Simulation summary

r²SCAN+rVV10 gives orthorhombic Bi₂HgSr₂ [Cmc2₁, No. 36] a Sr 4d partial density of states at the Fermi level per eV per Sr atom of 0.001, a Hg 5d partial density of states at the Fermi level per eV per Hg atom of 0.00, a Bi 6s partial density of states at the Fermi level per eV per Bi atom of 0.00 and a Bi 6p partial density of states at the Fermi level per eV per Bi atom of 0.008.
r²SCAN+rVV10 predicts that monoclinic LaSe₄Sr₂Y [P2/m, No. 10] has an unscreened plasma frequency of 3.81 eV, an RMS Fermi velocity of 6.14 ×10⁵ m/s, a ρ_0λ product of 21.9 ×10⁻¹⁶ Ω m², a minimum plasma energy ħω_p of 3.31 eV, a Drude plasma energy (maximum over directions) of 4.15 eV and an electrical resistivity times electron mean free path (ρ·λ) for transport along the best axis of 19.1 ×10⁻¹⁶ Ω m².